Simulation summary

Q: What does DFT (PBEsol) give for CuAlSi2O6 [R32] (remark: doubtful)?
A: The orientationally averaged effective hole mass (harmonic average) is 2.933 m0.